First-principles data

Q: What does LDA give for SrCaCo4As4 (space group I422)?
A: The computed VBM–CBM gap is 0.00 eV.

Task: estimate the HSE06 result for NiMnCo₂Fe₆ (space group P4mm, No. 99) (remark: doubtful: the cell isn't fully relaxed).
Answer: computed VBM–CBM gap 0.00 eV

Q: What does GW (G0W0@PBEsol) give for Cs₃H₂F (space group Cmcm, No. 63)?
A: The computed VBM–CBM gap is 4.75 eV.

Task: estimate the rMGGAC result for Y2CoNi4Sn3 (space group P-4m2).
Answer: computed VBM–CBM gap 0.00 eV

Task: estimate the PBEsol+DMFT result for BiNiPt₆ (space group P4/mmm, No. 123).
Answer: computed VBM–CBM gap 0.00 eV

Q: What does AM05 give for Ni₂PtMo₆ (space group P3̄m1, No. 164)?
A: The computed VBM–CBM gap is 0.00 eV.

Q: What does optPBE-vdW give for Hg₂Cd₅STe₆ (space group Cm, No. 8) (ε_biax = +1.2% in the (001) plane) (remark: doubtful: the gap is so narrow that the bands may be crossed or inverted)?
A: The computed VBM–CBM gap is 0.11 eV.

Task: estimate the PBEsol+DMFT result for SnNi₉Fe₂ (space group P4/mmm, No. 123).
Answer: computed VBM–CBM gap 0.00 eV

Task: estimate the HSE06 result for cubic calcium metasilicate perovskite (uniaxially strained by -3% along [001]).
Answer: computed VBM–CBM gap 6.00 eV

Task: estimate the GW (G0W0@HSE06) result for Pb₂BaCs₂Te₄ (space group C2/m, No. 12) ([001]–[010] shear strain: +3.6%).
Answer: computed VBM–CBM gap 1.67 eV

Task: estimate the HSE06 result for SnPdTeSe₃ (space group P2₁, No. 4) (uniaxially strained by +2% along [010]).
Answer: computed VBM–CBM gap 0.34 eV

Task: estimate the v2-sregTM result for WMoC₂ (space group P6̄m2, No. 187) (fixed NbMoC₂ cell).
Answer: computed VBM–CBM gap 0.00 eV
As measured, unstrained WMoC2 (hexagonal, P-6m2) has a band gap of 0 eV (a metal, no gap).